First-principles data

crystal  space group  method  daylight through a 10 nm film [%]
AuSb  Cmcm  r2SCAN+rVV10  22
Li2Pt  P6/mmm, hexagonal  r2SCAN  23
MgPt3Ga2  P6/mmm, hexagonal  r2SCAN  30
SrPdP  P63/mmc  r2SCAN  42
LaTe2S  Cmcm  r2SCAN+rVV10  52
HfTeS  P3m1, trigonal  r2SCAN+rVV10  39
NaHg2  P6/mmm, hexagonal  r2SCAN  45
CuTe2Se2  C2/c, monoclinic  r2SCAN+rVV10  25
SrCaSbF2  I4mm, tetragonal  r2SCAN  83
Ba2PtSbN  P4/mmm, tetragonal  r2SCAN+rVV10  47
YMgO  Cmce, orthorhombic  r2SCAN  42
SbAs3  Pmmn  r2SCAN  14
Tm2Te5  Cmcm, orthorhombic  r2SCAN+rVV10  59
TaSbS4  P2/m  r2SCAN+rVV10  53
NaCaPt2P2  Pmc2_1, orthorhombic  r2SCAN  42
Ca2Tl2N  P-3m1, trigonal  r2SCAN  25
AlSnS2  R-3m, rhombohedral  r2SCAN  48
Sr2IrGe  Amm2, orthorhombic  r2SCAN  35
SrPF  Cmcm, orthorhombic  r2SCAN  83
rutile NbO2  P4_2/mnm, tetragonal  r2SCAN  76
Pd2InSn  Pmmn, orthorhombic  r2SCAN  36
Ba2RhSbN  P4/mmm  r2SCAN+rVV10  49
MgIrB  P-6m2, hexagonal  r2SCAN  59
Mg2BiS  R-3m, rhombohedral  r2SCAN  43